C40 NbSi<sub>2</sub>(11-20) slab in No. 181, 4.0 Å thick by DFT (r2SCAN) => surface energy 2.1 J/m²
NiAu2Sb6 in P-31m, neutral Au vacancy, 27-atom cell, from the pure elements by DFT-PBEsol => defect formation energy 0.8 eV
SnGeS2Se2 in P21/m, Si substituting for Sn, 1 in 4 by HLE17 => theoretical widest gap near the Fermi level 0.481 eV, theoretical gap between filled and empty levels 0.481 eV
YIr3 in C2/m, (100) surface, 4.3 Å film by hybrid DFT (HSE06) => theoretical band gap 0.0 eV [measured: bulk YIr3 (R-3m): band gap = 0 eV (a metal, no gap)]
Sc3Hf3MnSe2 in P-62m by SCAN+rVV10 => density of states within about 0.4 eV of the Fermi level 0.917 states/eV per atom
monoclinic BaNiGe<sub>2</sub> in No. 11 by hybrid DFT (HSE06) => volume 22 Å³ per atom
WSTe in R3m, sheet, 1 layer by DFT (LDA) => theoretical smallest direct gap 1.698 eV
monoclinic W<sub>4</sub>S<sub>4</sub>TeSe<sub>3</sub> in No. 8 by PET-MAD-S 1.6+D3(BJ) (machine-learned potential) => bulk modulus 57 GPa
monoclinic Rh<sub>5</sub>NiIn<sub>6</sub> in No. 10 by optB88-vdW => density of states within about 0.4 eV of the Fermi level 0.446 states/eV per atom
Sc2ZrAl5 in I4/mmm, (100) surface, 8.2 Å film by DFT (r2SCAN) => surface energy 1.4 J/m²
cubic Cr<sub>4</sub>GeSe<sub>8</sub> in No. 216, neutral missing chromium atom (v<sub>Cr</sub>), 26-atom host supercell by PBEsol+DMFT => largest lasting moment of a d shell in the paramagnet 3.063 μB, largest instantaneous moment of a d shell 3.318 μB
Zn2STe in I-42d by hybrid DFT (HSE06) => volume 24 Å³ per atom